{"formula": "CaAg4ZnGa2", "sg": "R-3m, #166", "xc": "hybrid DFT (HSE06)", "computed band gap [eV]": 0.00}
{"formula": "TaPt2", "sg": "Pnma, #62", "case": "(001) face, 4.3 Å slab", "xc": "hybrid DFT (HSE06)", "computed band gap [eV]": 0.00}